beta-silicon carbide, zinc incorporated on the silicon sublattice (Zn_Si), total magnetic moment 1 μB for q = -1 and 0 μB for q = -2 | DFT-r2SCAN | mass-weighted structural difference ΔQ = (Σ m_i ΔR_i²)^½ between charge states -1 and -2 0.86 amu^½ Å | largest atomic displacement between the -1 and -2 charge states 0.08 Å
α-alumina (R-3c, no. 167), nitrogen incorporated on the oxygen sublattice (N_O), total magnetic moment 1 μB for q = 0 and 0 μB for q = -1 | HISS | mass-weighted structural difference ΔQ = (Σ m_i ΔR_i²)^½ between charge states 0 and -1 1.50 amu^½ Å | largest atomic displacement between the 0 and -1 charge states 0.13 Å